Simulation summary

amorphous In-Ga-Zn oxide (In:Ga:Zn = 10:1:1), 10 O atoms (those within 4 Å of the defect) at an O vacancy (charge 0; the missing O was bonded to 3 In; nearest metals In at 1.8 Å, In at 2.3 Å, In at 2.3 Å, In at 3.1 Å and In at 3.6 Å) / DFT (r2SCAN) (remark: not checked against measurements; a learned potential made the glass; it may ionize in a larger cell) / average O 1s XPS binding-energy shift (initial-state approximation, referenced to the same atoms without the defect): 0.01 eV
decomposition of surface-bound BHCl to surface-bound BCl and hydrogen adatom on Rh(211) / optB88-vdW//rev-vdW-DF2 (remark: the same calculation in rev-vdW-DF2 missed its lab check) / activation energy (E<sub>a</sub>) relative to the adsorbed reactant state: 0.03 eV
NO adsorbed on Al/Rh-terminated RhAl(110) / optB88-vdW//rev-vdW-DF2 (remark: the same calculation in rev-vdW-DF2 missed its lab check on binding energies) / harmonic Gibbs free energy of adsorption at 10 Pa and 200 °C: -0.45 eV / harmonic Gibbs free energy of adsorption at 10 Pa and 300 °C: -0.21 eV / harmonic Gibbs free energy of adsorption at 10 Pa and 400 °C: 0.03 eV
orthorhombic (Pca2_1) Hf<sub>0.5</sub>Zr<sub>0.5</sub>O<sub>2</sub>(111) ferroelectric capacitor with Ru(0001) electrodes at zero bias, 6 cation planes thick, ordered alloy, hcp Ru strained to fit the film, abrupt single-domain model, polarization counted from cubic fluorite, with 1/2 N added for each outermost cation at its top interface, polarized away from the top interface, at the interface that the polarization points away from / r2SCAN+rVV10 (remark: not checked against measurements) / maximum protrusion of film oxygen beyond the film's outermost cations: 1.35 Å
MoCl<sub>2</sub>I⁻ formation by electron attachment to gas-phase MoCl<sub>3</sub>I with loss of a neutral chlorine atom / ωB97M-V//ωB97X-D3(BJ) (remark: not checked against measurements) / minimum energy thermochemically required for the reaction at 0 K: 0.61 eV
reaction RuCp2* → Ru(Cp)* + (Cp)* on Ru(0001) precovered with 7.5 NH per nm², 1.59 nm² of surface per periodic cell / harmonic transition-state theory on rev-vdW-DF2 (remark: this method missed its lab check on clean surfaces' barriers; the barrier may be too high, as the path starts above the reactants' lowest state; DFT didn't follow the whole path; may be too fast, as any rise to the separated fragments isn't counted) / decadic logarithm of the forward rate coefficient in s⁻¹ at 200 °C: -7.2 / decadic logarithm of the forward rate coefficient in s⁻¹ at 300 °C: -3.8 / decadic logarithm of the forward rate coefficient in s⁻¹ at 400 °C: -1.3 / log10 of the reactive sticking probability at 300 °C, assuming no blocking by the layer: -13.7
amorphous In-Ga mixed oxide with a molar In-to-Ga ratio of 1:5, In atom (with a share of the trapped electrons; neighbours O at 2.15, 2.21, 2.21 and 2.56 Å; nearest metal Ga at 2.59 Å; 3.85 Å from the defect) at an O vacancy holding one H (charge -1; as H on metal; the missing O was bonded to 3 Ga; nearest metals Ga at 1.8 Å, Ga at 1.9 Å, Ga at 2.2 Å, Ga at 3.3 Å and Ga at 3.9 Å) / DFT (r2SCAN) (remark: such values missed their lab check, which had only other elements; a learned potential made the glass; metals trap two of the electrons, and in HSE06 such forms are almost never as stable as charge +1; the sign means little, as η is near 1) / nuclear quadrupole interaction constant C_Q(¹¹⁵In): 424 MHz / quadrupole asymmetry parameter η: 0.90
Cu<sub>2</sub>O(100) surface bearing 5.6 bridging OH groups per nm², representing the native oxide of copper, reaction O-H* + Ru(tmm)(CO)3 → O-Ru(CO)3(tmm·H)* (Ru(tmm)(CO)3 = tricarbonyl(trimethylenemethane)ruthenium) at a full inhibitor layer of bis(dimethylamino)dimethylsilane (bound by SiMe2(NMe2)2 + H* → SiC4H12N* + C2H7N; 1.4 per nm²), A = 1.43 nm², P = 10 Pa / transition-state theory on r2SCAN+rVV10 (remark: not checked against measurements; with estimated vibrations) / log10 of the forward prefactor in s⁻¹ at 250 °C, with the adsorbed state as the initial state: 12.9 / log10 of the first-order rate constant for reaction of the adsorbed species, in s⁻¹, at 250 °C: 0.3
N_Se in free-standing monolayer 2H-WSe<sub>2</sub> under 2% biaxial tensile strain / hybrid DFT (HSE06) (remark: such values missed their lab check) / trap level E<sub>t</sub> − E<sub>v</sub> (+/0): -0.06 eV / trap depth E<sub>c</sub> − E<sub>t</sub> (+/0): 1.85 eV / vacuum-aligned ε(+1/0): -5.62 eV / trap level E<sub>t</sub> − E<sub>v</sub> (0/-): 0.90 eV / trap depth E<sub>c</sub> − E<sub>t</sub> (0/-): 0.89 eV / vacuum-aligned ε(0/-1): -4.66 eV
Cl_O in the Ru(0001)/a-SiO<sub>2</sub>/Ru(0001) stack with 1.1 excess O per nm², site coordinated to 1 Ru and 1 Si, 2.1 Å from the electrode's surface plane at interface 1, 10.5×10¹³ cm⁻² / LAK (remark: one site in one model; the defect moves or rebonds away from this site; not checked against measurements) / E<sub>f</sub> at the electrode's E<sub>F</sub> (Cl<sub>2</sub> and O<sub>2</sub> molecule references): 1.16 eV
CH<sub>2</sub>OH* → CH<sub>2</sub>* + OH* on Si-terminated Mo<sub>3</sub>Si(110) / RPBE//rev-vdW-DF2 (remark: not checked against measurements) / reaction energy with each species adsorbed separately: -0.84 eV
bcc Mo Σ5 (001) twist grain boundary containing O, one segregated atom for every 0.99 nm² of boundary / DFT (r2SCAN) (remark: not checked against measurements) / E<sub>FS</sub>^seg (interstitial site in bulk Mo, solute unmoved by the cleavage, negative = binding): -3.72 eV